CuRhSnS4 in Imma
functional: HSE06 hybrid DFT
theoretical energy gap: 1.56 eV

La2WN3 in C2/m
functional: r2SCAN meta-GGA
volume per atom: 15.7 Å³ per atom

tetragonal Al₂GeMgN₄ in I-42m
functional: HSE06 with spin-orbit coupling where it matters, at 300 K
n-type DOS effective mass md* at the HSE06 level: 0.87 m_e

monoclinic As₈Ga₃₁MnSb₂₄ in Cm
functional: r2SCAN+rVV10
density: 5.54 g/cm^3
signed distance to the hull of all other phases (positive above): 28 meV per atom
E_coh: 3.19 eV atom⁻¹
DOS at EF: 0.10 per eV per atom

orthorhombic In₂LaPd(130) slab in Cmcm
functional: r2SCAN meta-GGA
surface energy γ: 0.88 J/m2

cubic F₆₄Si₁₅W in P-43m
functional: HSE06 hybrid DFT
theoretical energy gap: 3.84 eV

orthorhombic Al₂S₄Sr in Fddd
functional: a fit to the RPA's screening (on r2SCAN's bands)
inverse screening length: 1.23 Å⁻¹

AgZnGaSe3 in C2221
functional: HSE06 hybrid DFT
theoretical direct band gap: 1.63 eV
theoretical Eg^SOC: 1.54 eV

Ca2InN in Cmcm, (021) surface
functional: r2SCAN meta-GGA
E_vac − EF: 2.59 eV

rhombohedral Ce₃Rh₄(10-11) slab in R-3
functional: r2SCAN meta-GGA
E_vac − EF: 3.06 eV

tetragonal AgAlGeTe₄ in I-4
functional: r2SCAN meta-GGA
formation energy from the elements: -0.28 eV atom⁻¹

trigonal C₃Ca₂MgO₉ in P31c
functional: r2SCAN+rVV10
volume per atom: 11.1 Å³ per atom

cubic ordered V₃Ge₀.₅Si₀.₅ in Pm-3
functional: r2SCAN meta-GGA
remark: the magnetic order is undecided
maximum local moment m_max: 0.16 μ_B
net magnetization: 0.15 T
magnitude of the spin polarization at the Fermi level: 43 %
magnetic energy difference ΔE = E_other − EFM (lowest-energy other order): 4 meV per magnetic atom

monoclinic AuBPd₄ in C2/m
functional: r2SCAN meta-GGA
incompressibility: 168 GPa

rhombohedral CdP₂Rb₄ in R-3m
functional: QSGW with the vertex
quasiparticle band gap from QSGW including vertex corrections: 2.01 eV
Eg^dir (QSGW + vertex): 2.17 eV

Ca2Mg3Al in P63/mmc
functional: r2SCAN+rVV10
theoretical energy gap: 0.00 eV

tetragonal AlAu₃Pd₄ in I4/mmm
functional: r2SCAN meta-GGA
formation energy from the elements: -0.37 eV atom⁻¹

tetragonal Ge₃Ta₄V(001) slab in I4/mcm
functional: r2SCAN meta-GGA
surface energy γ: 2.05 J/m2

cubic Ca₄Nb₆O₁₉ in I23
functional: r2SCAN+rVV10
net spin moment: 0.00 Bohr magnetons per atom

triclinic Al₇Gd₈InO₂₄(02-3) slab in P-1
functional: r2SCAN meta-GGA
ionization potential: 6.45 eV

rhombohedral As₄Ga₄HgS in R3m
functional: HSE06 hybrid DFT
theoretical direct band gap: 1.08 eV

moganite-type AlO₄P, Cl at an interstitial site (Clᵢ)
functional: the study of a defect in DD-RSH-CAM (with r2SCAN's lattice and size correction)
DD-RSH-CAM donor ionization energy: 6.41 eV
defect acceptor ionization energy EA − EV from DD-RSH-CAM: 4.65 eV
min(ET − EV, EC − ET) for the deepest defect level in DD-RSH-CAM: 4.65 eV

hexagonal Hf₅Si₃ in P6₃/mcm
functional: r2SCAN meta-GGA
volume per atom: 18.3 Å³ per atom

D022 Al₃Nb(101) slab in I4/mmm
functional: r2SCAN+rVV10
E_vac − EF: 4.48 eV